Relaxed structures from a DFT study of one HCl molecule in amorphous GeSe2

They can include metastable forms, forms that only their symmetry keeps from distorting, and reference structures, such as a clean host or a free molecule. Many lattices were held, and may come from another functional. Learned potentials proposed many of the starting structures, and made any amorphous part.

A cell of the film with one added HCl (1 Cl, 34 Ge, 1 H and 68 Se atoms), relaxed in r2SCAN+rVV10:
104
Lattice="14.2692 0.4928 0.2556 0.4714 14.204 0.0246 0.2429 0.0458 15.202" pbc="T T T"
Se 6.638 6.114 0.321
Ge 5.13 4.315 0.455
Se 2.949 5.225 0.523
Se 10.608 5.41 0.451
Se 5.458 10.118 0.745
Ge 3.194 9.057 0.855
Se 1.71 11.285 0.868
Ge 3.442 13.157 0.883
Se 9.306 11.651 1.012
Se 1.44 0.765 1.428
Se 12.177 9.297 1.679
Ge 10.556 13.526 1.809
Ge 7.991 2.636 2.162
Se 8.817 8.055 2.217
Se 5.568 3.051 2.525
Ge 10.096 10.022 2.522
Se 0.524 6.511 2.629
Ge 4.961 10.742 2.918
Se 8.288 0.46 3.002
Se 12.613 13.264 3.017
Se 4.376 13.041 3.096
Se 8.802 4.527 3.347
Se 3.22 9.217 3.377
Se 5.303 6.941 3.532
Ge 13.075 8.42 3.686
Ge 6.509 4.893 4.004
Ge 7.246 8.294 3.96
Se 3.116 4.657 4.337
Se 6.792 10.553 4.443
Ge 0.949 5.432 4.715
Se 10.036 10.894 4.726
Se 14.086 10.222 4.822
Ge 12.243 11.678 4.778
Se 11.207 1.416 4.918
Se 11.406 7.421 5.052
Se 1.026 13.711 5.268
Se 13.555 4.327 5.508
Se 8.201 7.299 5.93
Se 6.254 3.715 6.047
Se 10.253 3.139 6.247
Se 4.289 11.98 6.313
Ge 3.918 4.052 6.515
Se 4.518 8.211 6.541
Ge 13.186 14.607 6.526
Ge 12.83 6.317 6.618
Se 0.684 6.891 6.566
Se 2.437 2.239 6.756
Ge 2.121 12.539 7.035
Se 12.243 12.469 7.011
Se 5.499 0.586 7.394
Ge 6.716 8.339 7.441
Se 1.421 10.342 7.61
Ge 3.803 10.118 7.73
Se 7.301 10.61 7.918
Ge 10.354 1.934 8.267
Se 9.576 14.099 8.282
Se 3.95 5.466 8.434
Ge 3.462 1.048 8.516
Se 12.665 1.466 8.604
Se 11.563 6.066 8.588
Ge 12.701 9.926 8.807
Ge 7.107 0.803 9.12
Se 0.529 3.814 9.115
Se 2.272 13.668 9.126
Se 7.366 3.194 9.277
Se 6.894 7.475 9.642
Se 10.401 9.797 9.705
Se 9.597 3.356 9.987
Ge 2.706 4.204 10.034
Ge 6.538 9.822 10.038
Se 4.208 10.321 10.054
Ge 13.258 5.853 10.284
Se 13.34 11.785 10.367
Se 6.436 13.391 10.511
Se 3.788 2.157 10.585
Se 14.111 8.092 10.556
Ge 11.273 11.234 11.297
Se 12.246 4.588 12.013
Se 2.988 5.54 11.986
Se 7.559 10.204 12.143
Se 10.109 13.161 12.06
Cl 7.896 1.794 12.217
Ge 7.812 12.589 12.289
Se 8.761 5.575 12.359
Se 1.608 9.465 12.522
H 6.701 1.855 12.729
Se 9.99 7.594 12.74
Ge 13.751 8.959 12.802
Se 0.865 13.452 12.955
Se 4.255 11.38 13.051
Se 0.821 2.933 13.383
Se 11.758 10.07 13.384
Ge 11.769 6.277 13.633
Ge 2.002 11.491 13.692
Ge 4.701 13.704 13.704
Ge 2.918 3.916 13.751
Se 4.932 2.617 14.091
Se 13.861 7.164 14.322
Se 7.074 13.33 14.392
Ge 0.44 0.917 14.653
Ge 8.749 4.957 14.652
Se 11.636 14.328 14.918
Se 8.503 2.618 15.047
Se 12.416 2.05 15.361

A cell of the film with one added HCl (1 Cl, 34 Ge, 1 H and 68 Se atoms), relaxed in r2SCAN+rVV10:
104
Lattice="14.7423 -0.069 0.022 -0.0664 14.4732 -0.4924 0.0221 -0.4959 14.7514" pbc="T T T"
Se 14.677 9.909 -0.258
H 10.058 10.477 -0.259
Cl 11.23 9.907 -0.211
Se 4.873 13.527 -0.043
Se 5.591 2.874 0.192
Se 2.627 5.579 0.348
Se 10.634 1.801 0.737
Se 6.291 6.338 0.658
Se 3.713 9.699 0.733
Ge 6.839 12.609 0.865
Se 2.307 1.712 1.097
Se 10.164 5.872 1.182
Ge 1.536 10.404 1.419
Ge 4.601 1.157 1.527
Ge 4.292 6.149 1.94
Ge 10.336 3.706 2.141
Ge 8.002 5.716 2.203
Se 1.94 12.636 2.18
Se 6.326 10.773 2.288
Se 8.332 13.805 2.272
Ge 3.475 8.347 2.681
Se 13.044 11.509 2.655
Se 8.142 3.526 3.086
Se 1.149 8.717 3.061
Se 9.901 10.323 3.308
Se 13.94 0.78 3.424
Ge 14.656 13.064 3.357
Se 12.261 3.737 3.533
Ge 8.063 11.776 3.52
Se 5.199 1.278 3.761
Se 4.716 4.774 3.801
Se 7.924 7.464 3.759
Se 11.829 7.646 4.367
Ge 11.444 11.728 4.387
Ge 2.976 0.535 4.546
Se 4.715 8.859 4.657
Se 10.72 13.998 4.698
Ge 11.862 5.418 5.158
Ge 4.844 6.579 5.366
Ge 14.677 1.102 5.692
Se 1.855 2.496 5.741
Se 0.222 13.311 5.677
Se 7.43 11.944 5.779
Ge 8.459 6.69 5.918
Se 3.856 13.745 5.939
Ge 8.887 13.738 6.237
Se 13.94 5.437 6.303
Se 7.637 1.257 6.382
Se 9.925 4.869 6.415
Ge 11.276 8.703 6.448
Se 12.154 10.911 6.508
Se 2.904 6.09 6.593
Se 8.972 8.771 6.894
Se 6.463 6.008 7.002
Se 12.955 1.735 7.208
Ge 5.558 0.54 7.503
Ge 13.734 3.82 7.991
Se 12.393 8.036 8.444
Se 9.874 13.442 8.399
Se 4.507 2.534 8.475
Ge 3.28 7.395 8.523
Se 1.116 8.305 8.57
Se 5.019 9.039 8.579
Se 6.105 13.482 8.67
Se 1.25 3.727 8.754
Se 2.565 11.969 9.159
Se 8.356 2.437 9.32
Se 12.169 4.088 9.739
Se 8.962 6.178 9.684
Ge 11.337 6.293 9.672
Ge 8.138 0.135 9.883
Ge 3.988 10.408 10.239
Se 3.832 5.963 10.34
Se 8.919 9.937 10.624
Ge 1.686 5.051 10.72
Se 0.204 0.03 10.757
Ge 4.4 2.295 10.839
Ge 0.926 8.606 10.898
Se 14.018 10.245 11.035
Ge 2.156 13.47 10.964
Ge 9.396 7.759 11.429
Se 5.573 11.743 11.397
Ge 7.992 2.614 11.638
Se 11.654 0.937 11.793
Se 5.924 3.776 11.926
Se 0.202 6.517 11.877
Se 11.651 7.212 11.855
Se 4.221 0.251 12.045
Se 2.339 3.011 12.044
Se 2.948 9.179 11.982
Ge 7.188 10.264 12.213
Se 8.021 0.314 12.26
Ge 13.696 0.271 12.798
Se 6.211 8.198 12.792
Se 9.406 4.013 12.897
Ge 14.694 11.289 13.044
Se 1.989 12.57 13.138
Ge 11.113 2.5 13.488
Se 8.303 7.378 13.477
Se 13.014 12.846 13.633
Se 13.09 3.819 13.7
Se 8.359 11.517 13.846
Se 14.341 1.973 14.415
Ge 3.342 2.901 14.496

A cell of the film with one added HCl (1 Cl, 34 Ge, 1 H and 68 Se atoms), relaxed in r2SCAN+rVV10:
104
Lattice="14.7423 -0.069 0.022 -0.0664 14.4732 -0.4924 0.0221 -0.4959 14.7514" pbc="T T T"
Se 14.613 9.93 -0.232
Se 4.934 13.569 -0.094
Se 5.587 2.92 0.192
Se 2.594 5.59 0.368
Se 10.607 1.78 0.732
Se 6.26 6.373 0.675
Se 3.662 9.693 0.729
Ge 6.909 12.639 0.799
Se 2.312 1.713 1.071
Se 10.122 5.841 1.166
Cl 13.736 6.74 1.313
Ge 1.506 10.453 1.425
Ge 4.611 1.176 1.504
Ge 4.26 6.161 1.953
H 14.589 7.436 2.027
Ge 10.301 3.686 2.138
Ge 7.97 5.7 2.203
Se 6.352 10.794 2.204
Se 1.941 12.689 2.156
Se 8.355 13.825 2.261
Ge 3.486 8.38 2.708
Se 13.062 11.506 2.662
Se 8.105 3.509 3.084
Se 1.198 8.896 3.232
Se 9.925 10.321 3.251
Ge 14.659 13.088 3.348
Se 13.921 0.796 3.431
Se 12.219 3.697 3.539
Ge 8.079 11.772 3.462
Se 5.193 1.285 3.744
Se 4.706 4.79 3.812
Se 7.956 7.448 3.763
Se 11.859 7.639 4.37
Ge 11.443 11.717 4.381
Ge 2.967 0.549 4.521
Se 4.786 8.881 4.641
Se 10.724 13.986 4.702
Ge 11.861 5.402 5.144
Ge 4.855 6.6 5.369
Ge 14.677 1.109 5.698
Se 1.854 2.506 5.727
Se 7.433 11.911 5.723
Se 0.228 13.315 5.667
Ge 8.462 6.668 5.922
Se 3.843 13.738 5.902
Ge 8.867 13.715 6.212
Se 13.934 5.414 6.296
Se 7.621 1.236 6.359
Se 9.933 4.857 6.423
Ge 11.281 8.683 6.447
Se 12.143 10.897 6.503
Se 2.888 6.163 6.571
Se 8.975 8.757 6.884
Se 6.46 5.996 7.005
Se 12.968 1.718 7.241
Ge 5.541 0.524 7.481
Ge 13.735 3.816 8.004
Se 9.836 13.405 8.38
Se 4.473 2.511 8.453
Ge 3.28 7.429 8.524
Se 12.403 8.039 8.454
Se 1.115 8.337 8.584
Se 5.037 9.051 8.593
Se 6.078 13.462 8.648
Se 1.256 3.764 8.752
Se 2.591 11.972 9.178
Se 8.334 2.415 9.291
Se 8.98 6.158 9.671
Ge 11.352 6.301 9.688
Se 12.18 4.094 9.76
Ge 8.11 0.113 9.861
Se 3.832 5.975 10.323
Ge 4.02 10.418 10.263
Se 8.889 9.905 10.581
Ge 1.684 5.076 10.724
Se 0.224 0.027 10.783
Ge 4.382 2.301 10.821
Ge 0.931 8.625 10.914
Ge 2.179 13.471 10.983
Se 14.029 10.271 11.06
Ge 9.374 7.745 11.416
Se 5.605 11.756 11.418
Ge 7.967 2.602 11.607
Se 11.639 0.877 11.799
Se 5.912 3.784 11.891
Se 0.211 6.538 11.901
Se 11.629 7.221 11.885
Se 4.232 0.271 12.049
Se 2.33 3.031 12.04
Se 2.962 9.172 11.989
Se 8.002 0.305 12.238
Ge 7.248 10.305 12.248
Ge 13.702 0.285 12.813
Se 9.382 3.986 12.876
Se 6.238 8.274 12.895
Ge -0.017 11.377 13.047
Se 2.042 12.548 13.151
Ge 11.077 2.462 13.471
Se 8.323 7.371 13.485
Se 13.03 3.809 13.646
Se 13.079 12.88 13.7
Se 8.475 11.521 13.845
Se 14.318 2.012 14.408
Ge 3.335 2.924 14.491

A cell of the film with one added HCl (1 Cl, 34 Ge, 1 H and 68 Se atoms), relaxed in r2SCAN+rVV10:
104
Lattice="14.7423 -0.069 0.022 -0.0664 14.4732 -0.4924 0.0221 -0.4959 14.7514" pbc="T T T"
Se 14.586 9.943 -0.234
Se 4.874 13.515 -0.059
Se 5.614 2.843 0.186
Se 2.682 5.569 0.276
Se 6.359 6.265 0.6
Se 10.646 1.794 0.741
Se 3.68 9.746 0.694
Ge 6.873 12.622 0.813
Se 2.312 1.714 1.068
Se 10.206 5.842 1.181
Ge 1.489 10.382 1.433
Ge 4.596 1.137 1.516
Ge 4.354 6.115 1.865
Ge 10.374 3.689 2.164
Ge 8.039 5.69 2.189
Se 6.337 10.784 2.236
Se 1.966 12.568 2.334
Se 8.311 13.835 2.264
Ge 3.53 8.308 2.578
Se 13.087 11.493 2.733
Se 1.148 8.482 2.882
Se 8.175 3.512 3.102
Se 9.913 10.352 3.25
Se 13.936 0.77 3.403
Ge 14.669 13.077 3.446
Ge 8.059 11.788 3.479
Se 12.3 3.755 3.556
Se 7.939 7.448 3.731
Se 5.168 1.26 3.759
Se 4.697 4.769 3.763
Se 11.818 7.667 4.382
Ge 11.424 11.742 4.394
Ge 2.954 0.514 4.561
Se 4.714 8.848 4.572
Se 10.709 14.015 4.691
H 1.394 9.667 4.804
Ge 11.869 5.439 5.175
Ge 4.817 6.58 5.322
Ge 14.626 1.175 5.673
Se 1.847 2.515 5.694
Se 7.439 11.93 5.747
Se 0.144 13.43 5.764
Ge 8.444 6.675 5.9
Cl 1.561 10.433 5.859
Se 3.855 13.722 5.936
Ge 8.874 13.737 6.223
Se 13.931 5.519 6.338
Se 7.622 1.254 6.375
Se 9.927 4.87 6.42
Ge 11.243 8.722 6.459
Se 12.078 10.941 6.535
Se 2.874 6.129 6.561
Se 8.932 8.76 6.876
Se 6.434 5.997 6.961
Se 12.901 1.844 7.176
Ge 5.549 0.528 7.495
Ge 13.73 3.884 8.009
Se 9.863 13.438 8.386
Se 4.482 2.517 8.459
Ge 3.258 7.402 8.515
Se 12.346 8.098 8.481
Se 1.074 8.255 8.623
Se 4.998 9.045 8.564
Se 6.101 13.477 8.667
Se 1.241 3.752 8.759
Se 2.568 11.961 9.172
Se 8.35 2.439 9.316
Se 8.959 6.187 9.707
Ge 11.331 6.326 9.7
Se 12.19 4.137 9.783
Ge 8.133 0.133 9.876
Ge 3.995 10.4 10.25
Se 3.843 5.955 10.315
Se 8.881 9.942 10.585
Ge 1.698 5.058 10.733
Se 0.207 0.009 10.77
Ge 4.396 2.282 10.82
Ge 0.928 8.58 10.945
Se 14.035 10.244 11.045
Ge 2.163 13.459 10.98
Ge 9.387 7.792 11.431
Se 5.576 11.74 11.411
Ge 7.984 2.612 11.634
Se 11.661 0.969 11.785
Se 5.912 3.767 11.913
Se 11.641 7.256 11.887
Se 4.224 0.25 12.049
Se 2.337 2.996 12.022
Se 0.231 6.496 11.953
Se 2.965 9.156 11.99
Ge 7.226 10.307 12.249
Se 8.019 0.312 12.254
Ge 13.697 0.303 12.799
Se 9.384 4.013 12.91
Se 6.259 8.261 12.917
Ge 14.693 11.308 13.05
Se 2.012 12.538 13.15
Ge 11.103 2.512 13.498
Se 8.374 7.436 13.518
Se 13.073 3.844 13.712
Se 13.043 12.889 13.661
Se 8.44 11.525 13.855
Se 14.344 2.008 14.413
Ge 3.371 2.876 14.456

A cell of the film with one added HCl (1 Cl, 34 Ge, 1 H and 68 Se atoms), relaxed in r2SCAN+rVV10:
104
Lattice="14.7423 -0.069 0.022 -0.0664 14.4732 -0.4924 0.0221 -0.4959 14.7514" pbc="T T T"
Se 14.593 9.99 -0.222
Se 4.909 13.605 -0.046
Se 5.643 2.938 0.191
Se 2.773 5.708 0.177
Se 6.318 6.41 0.703
Se 10.62 1.827 0.783
Se 3.659 9.753 0.752
Ge 6.891 12.683 0.84
Se 2.351 1.826 1.089
Se 10.17 5.88 1.242
Ge 1.482 10.446 1.449
Ge 4.635 1.232 1.526
Ge 4.293 6.205 1.94
Ge 10.304 3.717 2.208
Se 1.931 12.677 2.2
Ge 8 5.76 2.254
Se 6.33 10.848 2.259
Se 8.347 13.872 2.295
Ge 3.433 8.385 2.691
Se 13.047 11.578 2.687
Se 8.102 3.563 3.126
Se 1.104 8.751 3.078
Cl 0.962 4.974 3.246
Se 9.916 10.368 3.29
Ge 14.666 13.13 3.388
Se 13.959 0.858 3.474
Ge 8.07 11.823 3.502
Se 12.202 3.714 3.627
Se 5.211 1.321 3.773
Se 4.744 4.828 3.801
Se 7.943 7.508 3.808
H 1.26 4.047 4.135
Se 11.837 7.652 4.426
Ge 11.437 11.766 4.41
Ge 2.992 0.564 4.547
Se 4.708 8.908 4.642
Se 10.729 14.035 4.732
Ge 11.838 5.425 5.227
Ge 4.823 6.633 5.368
Se 0.227 13.358 5.712
Ge 14.669 1.146 5.754
Se 1.872 2.525 5.809
Se 7.445 11.968 5.77
Ge 8.443 6.726 5.968
Se 3.864 13.795 5.956
Ge 8.888 13.767 6.257
Se 7.649 1.291 6.4
Se 13.896 5.457 6.407
Se 9.893 4.9 6.483
Ge 11.273 8.729 6.491
Se 12.148 10.939 6.528
Se 2.872 6.176 6.593
Se 8.969 8.808 6.936
Se 6.426 6.059 7.022
Se 12.971 1.748 7.316
Ge 5.573 0.583 7.522
Ge 13.706 3.855 8.099
Se 9.878 13.467 8.419
Se 4.525 2.582 8.482
Ge 3.276 7.452 8.539
Se 12.382 8.102 8.51
Se 1.109 8.358 8.6
Se 5.026 9.085 8.612
Se 6.114 13.525 8.691
Se 1.238 3.808 8.818
Se 2.589 12.02 9.2
Se 8.385 2.474 9.341
Se 8.966 6.222 9.736
Ge 11.339 6.355 9.742
Ge 8.151 0.172 9.905
Se 12.158 4.143 9.856
Ge 4.009 10.453 10.283
Se 3.836 6.015 10.353
Se 8.885 9.977 10.618
Se 0.216 0.071 10.81
Ge 4.416 2.347 10.843
Ge 1.695 5.118 10.773
Ge 0.928 8.665 10.928
Ge 2.179 13.521 11.006
Se 14.035 10.323 11.057
Se 5.587 11.794 11.443
Ge 9.378 7.824 11.464
Ge 8.005 2.657 11.656
Se 11.671 1.001 11.847
Se 5.941 3.834 11.918
Se 0.202 6.579 11.921
Se 11.634 7.297 11.927
Se 2.952 9.213 12.011
Se 4.242 0.315 12.07
Se 2.352 3.051 12.055
Se 8.029 0.358 12.282
Ge 7.235 10.357 12.281
Ge 13.719 0.358 12.852
Se 9.395 4.055 12.945
Se 6.247 8.318 12.938
Ge -0.03 11.43 13.051
Se 2.029 12.602 13.176
Se 8.348 7.459 13.541
Ge 11.106 2.551 13.551
Se 13.069 12.938 13.707
Se 13.065 3.891 13.78
Se 8.456 11.573 13.883
Se 14.351 2.061 14.472
Ge 3.404 2.985 14.467

A cell of the film with one added HCl (1 Cl, 34 Ge, 1 H and 68 Se atoms), relaxed in r2SCAN+rVV10:
104
Lattice="14.7423 -0.069 0.022 -0.0664 14.4732 -0.4924 0.0221 -0.4959 14.7514" pbc="T T T"
Se 14.56 9.873 -0.232
Se 4.866 13.456 -0.072
Se 5.572 2.795 0.183
Se 2.625 5.497 0.302
Se 6.319 6.218 0.601
Se 3.647 9.678 0.683
Se 10.644 1.728 0.751
Ge 6.882 12.574 0.775
Se 2.282 1.639 1.068
Se 10.175 5.775 1.167
Ge 1.458 10.306 1.439
Ge 4.573 1.075 1.506
Ge 4.314 6.053 1.868
Ge 10.35 3.627 2.162
Ge 8.008 5.622 2.178
Se 6.353 10.713 2.17
Se 8.31 13.773 2.245
Se 1.932 12.512 2.28
Ge 3.469 8.246 2.562
Se 13.051 11.441 2.7
Se 1.13 8.474 2.943
Se 8.149 3.447 3.094
Se 9.897 10.278 3.247
Se 13.918 0.719 3.393
Ge 8.046 11.72 3.449
Ge 14.644 13.017 3.406
Se 12.276 3.695 3.551
Se 5.152 1.198 3.746
Se 7.938 7.376 3.727
Se 4.685 4.709 3.767
Se 11.809 7.599 4.377
Ge 11.409 11.674 4.384
Ge 2.934 0.461 4.546
Se 4.782 8.78 4.513
Se 10.685 13.943 4.686
Ge 11.847 5.374 5.173
Ge 4.802 6.516 5.325
H 2.927 9.729 5.511
Ge 14.616 1.104 5.664
Se 1.827 2.454 5.703
Se 7.4 11.864 5.71
Se 0.121 13.342 5.727
Ge 8.425 6.602 5.896
Se 3.833 13.671 5.924
Cl 1.951 10.46 5.991
Ge 8.84 13.665 6.206
Se 13.908 5.447 6.337
Se 7.6 1.189 6.364
Se 9.907 4.803 6.421
Se 2.826 6.139 6.53
Ge 11.228 8.651 6.451
Se 12.079 10.867 6.521
Se 8.914 8.693 6.864
Se 6.411 5.938 6.967
Se 12.894 1.759 7.176
Ge 5.522 0.478 7.485
Ge 13.712 3.809 8.004
Se 9.823 13.352 8.369
Se 4.464 2.462 8.459
Ge 3.226 7.361 8.516
Se 12.321 8.032 8.479
Se 1.031 8.186 8.631
Se 4.966 9.001 8.553
Se 1.227 3.702 8.748
Se 6.067 13.42 8.653
Se 2.54 11.922 9.182
Se 8.337 2.371 9.302
Se 8.941 6.111 9.706
Ge 11.313 6.255 9.696
Se 12.171 4.064 9.777
Ge 8.106 0.065 9.859
Ge 3.968 10.354 10.243
Se 3.823 5.893 10.293
Se 8.858 9.86 10.554
Ge 1.676 5.003 10.728
Se 0.196 -0.044 10.798
Ge 4.369 2.22 10.821
Ge 0.901 8.525 10.952
Ge 2.152 13.399 11.004
Se 14.016 10.196 11.053
Ge 9.367 7.721 11.425
Se 5.562 11.687 11.394
Ge 7.961 2.544 11.618
Se 11.639 0.885 11.807
Se 5.892 3.705 11.901
Se 11.623 7.19 11.881
Se 2.314 2.941 12.019
Se 0.224 6.44 11.969
Se 2.951 9.09 11.978
Se 4.21 0.197 12.064
Se 8.001 0.246 12.237
Ge 7.221 10.258 12.224
Ge 13.686 0.247 12.823
Se 9.346 3.935 12.922
Se 6.248 8.23 12.935
Ge 14.678 11.246 13.065
Se 2.006 12.461 13.166
Ge 11.079 2.444 13.501
Se 8.361 7.387 13.52
Se 13.036 3.793 13.699
Se 13.049 12.839 13.701
Se 8.445 11.5 13.805
Se 14.325 1.974 14.415
Ge 3.327 2.813 14.461
